First-principles data

r2SCAN+rVV10 run on a free-standing (001) film of 6 cation layers cut from θ (C2/m) Al2O3, indexed on a 11.8 × 2.9 × 5.6 Å cell, 2×1 cell, with 2 NH3 taken up on each face per 34 Å² cell (remark: not checked against measurements) finished: surface relaxation of the metal-layer spacing d_1,2 compared with the bulk crystal (first layer outermost, mean of both surfaces) = 0.1 %, surface relaxation of the metal-layer spacing d_2,3 compared with the bulk crystal (first layer outermost, mean of both surfaces) = 0.1 %, surface relaxation of the metal-layer spacing d_3,4 compared with the bulk crystal (first layer outermost, mean of both surfaces) = 0.1 %
hybrid DFT (HSE06) run on O at an interstitial site in amorphous In-Ga oxide (In:Ga = 1:5 at. ratio), site where the 0 charge state forms a peroxide anion, each O coordinated to two Ga, at 1.93 and 2.01 Å for one O and 1.94 and 2.18 Å for the other (remark: a learned potential made the glass; not checked against measurements, and a related check on crystals missed; one site in one model) finished: charge-state transition level (2-/0) referenced to the VBM = 1.77 eV
RPBE run on Cl substituting for Mo at the coincidence interface of tetragonal MoSi2(110) with Si-terminated 3C-SiC(111), one solute atom per 0.71 nm², matched at 4:9 surface cells, rotated by 0.1°, SiC strained by -2% and -2.3% (remark: the same calculation in r2SCAN missed its lab check; an idealized interface, with no sites tried inside the SiC; includes a transfer of charge that parted faces wouldn't have) finished: Rice-Wang ΔW_sep per solute, solute retained on the cleaved SiC surface (< 0 embrittling) = -4.05 eV
RPBE on r2SCAN geometries run on Au on W's site in amorphous WN, mean over sites (remark: not checked against measurements; a learned potential made the glass; only 2 sites gave a value; sites were chosen for an easy hop of the host's atom) finished: vacancy exchange barrier with a neighboring W vacancy = 0.26 eV